ScAl in Pm-3m, cubic, manganese diffusion via vacancies, on Sc's site, paired with a vacancy of Sc by PBEsol on r²SCAN geometries (remark: not checked against measurements; the whole cell distorts, so it may depend on the cell's size; an upper bound; activation energies built on it missed their lab check) => activation energy for migration in three dimensions 1.72 eV, peak energy of the highest impurity–vacancy exchange step, measured from the most strongly bound impurity–vacancy pair 1.53 eV
fragmentation of surface-bound SiI2N(CH3)2 into N(CH3)2 and SiI2 adsorbates on ZrSi2(021) (Si as the terminating layer, unit cell edges c < a < b) by RPBE//rev-vdW-DF2 (remark: the barrier may be too low, as DFT didn't follow the whole path) => reaction barrier measured from the adsorbed reactant 0.35 eV